{"formula": "Br3ClGeRb2", "sg": "Immm", "xc": "PBEsol+D3(BJ)", "volume [A^3/atom]": 32.4}
{"formula": "Pt2Si3", "sg": "P63/mmc", "case": "Co substituting for Si (4-fold site), 1 in 18", "xc": "DFT-HSE06", "remark": "doubtful: it includes the strain energy of another functional's geometry", "substitutional energy [eV]": 1.90}
{"formula": "ditin trioxide", "case": "free-standing 2D crystal", "xc": "DFT-HSE06", "valence band maximum below the vacuum level [eV]": 5.89}
{"formula": "SnTa2S6", "sg": "P-1", "xc": "AM05", "density of electronic states g(E) within roughly 0.4 eV on either side of the Fermi level [states/eV per atom]": 0.238}
{"formula": "Al3Mo4Nb8Ta", "sg": "Pm-3m", "xc": "DFT-PBEsol", "remark": "doubtful", "mixing energy relative to Nb2AlMo and Nb2TaMo in the Fm-3m structure [meV per atom]": -25.77}
{"formula": "F6TiY", "sg": "Fm-3m", "case": "(001)-oriented surface, 4.1 Å thick film", "xc": "DFT-HSE06", "calculated band gap E_g [eV]": 2.00}
{"formula": "HfIrRhSn", "sg": "I-4m2", "case": "zirconium atom occupying a hafnium lattice site (Zr_Hf), 1 in every 8 substituted", "xc": "DFT-r2SCAN", "cell parameter a [Å]": 4.230, "c [Å]": 7.518, "doped-site bond distance d_avg, averaged over the 12 nearest neighbours [Å]": 2.893, "volume change per atom [%]": 0.181}
{"formula": "Cu7O12Y", "sg": "Im-3", "case": "neutral copper vacancy (V_Cu) (6-fold site), 40-site supercell", "xc": "SOGGA11", "density of electronic states g(E) within roughly 0.4 eV on either side of the Fermi level [states/eV per atom]": 0.482}
{"formula": "AlNi4U", "sg": "F-43m", "case": "neutral nickel-on-aluminum antisite defect (Ni_Al), 24-atom supercell, referenced to the pure elements", "xc": "DFT-PBEsol", "formation enthalpy [eV]": 0.07}
{"formula": "PdSn2", "sg": "Fm-3m", "case": "neutral palladium-on-tin antisite defect (Pd_Sn), 24-site supercell", "xc": "PBEsol+DMFT", "largest local d moment surviving at long times in the paramagnet [Bohr magnetons]": 0.018, "largest instantaneous d-electron local moment [Bohr magnetons]": 0.714}
{"formula": "Al2NbTi", "sg": "I-4m2", "case": "gallium atom occupying an aluminum lattice site (Ga_Al) (site 1 of 2), 1 in every 18 substituted", "xc": "PET-OMat-S (machine-learned potential)", "substitutional energy [eV]": -0.04}
{"formula": "CsLiTiF6", "sg": "P312", "case": "(11-20) surface, 5.3 Å film", "xc": "PET-MAD-S 1.6 (machine-learned potential)", "surface energy per unit area [J/m^2]": 0.24}
{"formula": "MgLaNi2P2", "sg": "P-3m1", "xc": "DFT-PBEsol", "volume [A^3/atom]": 15.6}
{"formula": "IrRhY2", "sg": "P4/mmm", "case": "platinum atom occupying a rhodium lattice site (Pt_Rh), 1 in every 8 substituted", "xc": "DFT-PBEsol", "substitutional energy [eV]": -0.72}
{"formula": "Co4CuNi", "sg": "P3m1", "xc": "HISS", "remark": "doubtful: the run may have ended in a false, metastable or unconverged electronic or spin state", "M_tot per cell [Bohr magnetons]": 52.01, "maximum atom-resolved spin moment [Bohr magnetons]": 2.139}
{"formula": "AlMnSi", "sg": "I4mm", "case": "(110)-oriented surface, 8.5 Å thick film", "xc": "vdW-DF-C09", "maximum atom-resolved spin moment [Bohr magnetons]": 2.016}
{"formula": "ordered Sc2S2.5Se0.5", "sg": "C2/m", "xc": "DFT-r2SCAN", "volume [A^3/atom]": 22.2}
{"formula": "MgHfNi4", "sg": "F-43m", "case": "neutral Hf vacancy, 24-atom cell, from the pure elements", "xc": "DFT-HSE06", "remark": "doubtful: it includes the strain energy of another functional's geometry", "formation enthalpy [eV]": 2.83}
{"formula": "BaGa2Se6Si", "sg": "P1", "case": "neutral selenium vacancy (V_Se) (site 4 of 6), 30-site supercell", "xc": "DFT-HSE06", "calculated widest band gap in the vicinity of the Fermi level [eV]": 2.902, "calculated HOMO-LUMO gap [eV]": 2.902, "expt.": "undoped BaGa2Se6Si (trigonal, R3): band gap = 2.88 eV"}
{"formula": "molybdenum diphosphide", "sg": "Cmc21", "case": "(100)-oriented surface, 4.7 Å thick film", "xc": "PET-OMAD-S (machine-learned potential)", "surface energy per unit area [J/m^2]": 2.41}
{"formula": "Cu4Ge2Te3Se3", "sg": "P1", "xc": "r²SCAN50", "strong optical absorption onset E_onset at 10 μm⁻¹ [eV]": 3.363, "reflectivity R(λ = 589 nm) [%]": 24.70, "refractive index n (λ = 589 nm)": 2.976, "Im(ñ) at 589 nm": 0.000, "refractive index n (λ = 193 nm)": 2.709, "Im(ñ) at 193 nm": 1.590}
{"formula": "Au4CrPd4", "sg": "I4/mmm", "case": "neutral boron interstitial defect (B_i), 27-site supercell", "xc": "DFT-PBEsol", "remark": "not the ground state", "density of electronic states g(E) within roughly 0.4 eV on either side of the Fermi level [states/eV per atom]": 0.652, "spin polarization near E_F [%]": 40.90, "maximum atom-resolved spin moment [Bohr magnetons]": 3.182}
{"formula": "Ge4Pt3Sr2Zn", "sg": "P-4m2", "xc": "DFT-HSE06", "density of electronic states g(E) within roughly 0.4 eV on either side of the Fermi level [states/eV per atom]": 0.332}
{"formula": "Cu2Ni3Pd2", "sg": "Cm", "xc": "DFT (LDA)", "remark": "doubtful: it includes the strain energy of another functional's geometry", "mixing energy relative to Cu2Pd5 and Cu2Ni5 in the C2/m structure [meV per atom]": 36.07}